First-principles data

r²SCAN run on monoclinic hafnia (P2_1/c, monoclinic), diffusion of interstitial Co, path: the lowest for long-range travel within one plane, charge 0 (remark: a rival form or path lies close; the supercell may bias an open shell's anisotropy; not checked against measurements) finished: strain derivative of the migration barrier for biaxial strain in the (001) plane (tensile positive) = -110 meV/%, change in migration barrier per unit tensile strain, uniaxial stress along [100] = -45 meV/%
GGA-PBEsol run on 4H-SiC (P63mc), Fe migration by the interstitial mechanism, path: the lowest for long-range travel within one plane, charge 0 (remark: a rival form or path lies close; the supercell may bias an open shell's anisotropy; not checked against measurements) finished: strain derivative of the migration barrier for biaxial strain in the (001) plane (tensile positive) = -104 meV/%, min. dE_m/dε over orientations (uniaxial stress ∥ [100], tensile ε > 0) = -106 meV/%, (∂E_m/∂ε)_max over orientations, uniaxial stress along [100], tension positive = 17 meV/%